DFT results

Formula & Case & Theory & Remark & Result \\
\hline
SiHI2* on Mo3Si(110) (Si-terminated) with 7.4 Br per nm² pre-adsorbed & 1.35 nm² cell & rev-vdW-DF2 & the layer rearranges into a higher form than its reference, and a lower one may exist; an adsorbed state may be short-lived & d_min(I–Si), adsorbate I to surface Si 2.77 Å; d_min(Si–Mo), adsorbate Si to surface Mo 2.60 Å; largest I-Si bond length inside the adsorbate 2.58 Å; adsorbate Si–H bond length 1.50 Å \\
I adatom on CO-precovered (9.6 per nm²), Si-terminated tetragonal WSi2(112) & 1.24 nm² cell & rev-vdW-DF2 & the surface itself rearranges; the layer rearranges into a lower form than its reference; the layer has a lower arrangement that the search missed; the search may have missed a lower arrangement of the layer; may include a further rebuilding of the surface; the layer is metastable & d_min(I–Si), adsorbate I to surface Si 2.50 Å \\